[r2SCAN's bands fitted to HSE06's (without spin-orbit coupling)] Ca₆Sn₂NF [Fm3̄m], temperature: 600, bands: hse06, doping: 19: HSE06 energy gap Eg of the underlying band structure (overlap taken as negative) = 0.61 eV